Calculated properties

Calculations on the reaction Ru(tmm)(CO)3 → Ru(tmm)(CO)2* + CO (Ru(tmm)(CO)3 = tricarbonyl(trimethylenemethane)ruthenium) at a full inhibitor layer of pinacolborane (bound by HBpin + H* → BC6H12O2* + H2; 1.7 per nm²), less one molecule per cell, on amorphous Si3N4 with 4.3 NH2 and 4.3 NH per nm² (1.16 nm² cell, gas at 10 Pa) with transition-state theory on HSE06-D3(BJ)//r2SCAN+rVV10 (remark: not checked against measurements; an unconfirmed saddle; its edge-sharing tetrahedra may be unusually reactive; one patch of a glass that a learned potential made; the slab has a lower form; with estimated vibrations) yield an Arrhenius activation energy of the reaction from the adsorbed state at 250 °C of 1.76 eV, a lg(k/s⁻¹) for the reaction starting from the adsorbed state, 250 °C of -3.4, a log10 of the backward rate constant (s⁻¹) at 250 °C of 2.6 and a base-10 logarithm of the reactive sticking coefficient, 250 °C of -13.5.